Computed values

Q: What does rev-vdW-DF2 give for Zn(C2H5)2F* + RuOF3* → RuO(C2H5)F3* + Zn(C2H5)F* on Ru(0001) (remark: further bonds break past the saddle)?
A: The TS Zn···C distance (bond cleavage) is 2.39 Å, the d_TS(C-Ru), forming bond is 2.25 Å, the TS imaginary mode frequency with a frozen slab (absolute value) is 433 cm-1, the net adsorbate charge at the transition state from Bader analysis is -1.71 e and the ZPE(TS) − ZPE(reactant state) is -0.06 eV.